We ran PET-MAD-S 1.6 (machine-learned potential) on rhombohedral ordered In$_{0.6}$Al$_{0.4}$P$_{0.6}$As$_{0.4}$ [R3m, No. 160] and found that its lowest zone-center optical phonon frequency (negative if imaginary) is 36.95 cm-1.
We ran PET-OMAD-S (machine-learned potential) on orthorhombic Ta$_{3}$Ge$_{4}$Si$_{2}$ [C222, No. 21] and found that its lowest zone-center optical phonon frequency (negative if imaginary) is 102.2 cm-1.
When tetragonal Hf$_{2}$RuNi [P4/mmm, No. 123] is calculated with PET-OMat-S (machine-learned potential), the lowest zone-center optical phonon frequency (negative if imaginary) is 78.22 cm-1.
When orthorhombic IrNiSi$_{2}$ [Pmm2, No. 25] is calculated with MACE-MPA-0 (machine-learned potential), the lowest zone-center optical phonon frequency (negative if imaginary) is 108.5 cm-1.
When Mg3H2Cl4 [I4/mmm] is calculated with PET-OMat-S (machine-learned potential), the lowest zone-center optical phonon frequency (negative if imaginary) is 49.84 cm-1.
We ran PET-OMat-S (machine-learned potential) on WMo2Si6 [C222] and found that its lowest zone-center optical phonon frequency (negative if imaginary) is 156.6 cm-1.
When rhombohedral iron palladium (FePd) [R$\bar{3}$m, No. 166] is calculated with PBE, the lowest zone-center optical phonon frequency (negative if imaginary) is 111.2 cm-1.
We ran PET-OMat-S (machine-learned potential) on hexagonal Mo$_{3}$CrN$_{4}$ [P$\bar{6}$m2, No. 187] and found that its lowest zone-center optical phonon frequency (negative if imaginary) is 103.9 cm-1.
When orthorhombic TiSnS$_{4}$ [Imma, No. 74] is calculated with PET-MAD-S 1.6 (machine-learned potential), the lowest zone-center optical phonon frequency (negative if imaginary) is 58.27 cm-1.
When orthorhombic NbVP$_{2}$ [Imm2, No. 44] is calculated with PBE, the lowest zone-center optical phonon frequency (negative if imaginary) is 192.0 cm-1.
We ran PBEsol on tetragonal Zr$_{2}$PdZn [P4/mmm, No. 123] and found that its lowest zone-center optical phonon frequency (negative if imaginary) is 88.18 cm-1.
When tetragonal Ca$_{4}$PSbO [I4mm, No. 107] is calculated with PBEsol, the lowest zone-center optical phonon frequency (negative if imaginary) is 93.69 cm-1.
When cubic LuReNiAl [F$\bar{4}$3m, No. 216] is calculated with PET-OMat-S (machine-learned potential), the lowest zone-center optical phonon frequency (negative if imaginary) is 128.4 cm-1.
When BeGeAs2 [R3m] is calculated with LDA, the lowest zone-center optical phonon frequency (negative if imaginary) is 71.68 cm-1.
When CuGaI4 [C2/m] is calculated with LDA, the lowest zone-center optical phonon frequency (negative if imaginary) is 32.30 cm-1.
When rhombohedral Ti$_{2}$Co$_{3}$Al$_{3}$ [R3m, No. 160] is calculated with PET-OMat-S (machine-learned potential), the lowest zone-center optical phonon frequency (negative if imaginary) is 35.60 cm-1.